Computed values

Si(001)-(2×1) slab with the remaining surface sites passivated by hydrogen, band of the rock of NH2 bonded to Ge (one mode per cell) at the reacting site after the step NH3(g) → NH2* + H* (at the two atoms of one dimer (bare Ge and bare Ge)), computational cell 2.4 nm² in area by rev-vdW-DF2 (remark: the product may have lower forms) → harmonic wavenumber 856 1/cm
a-SiO2 (4.1 OH/nm²), band of the bend of OH bonded to Si (mixed with the Si-O stretch of OH bonded to Si; the 3rd highest in wavenumber of 3 such; 2 modes per cell) at the reacting site after the step O-H* + SiMe3Cl → O-SiMe3* + HCl, computational cell 1.5 nm² in area by rev-vdW-DF2 (remark: such values missed their lab check in r2SCAN+rVV10; one small patch, and a learned potential made the glass; the product may have lower forms) → intensity-weighted band center in the harmonic approximation 896 1/cm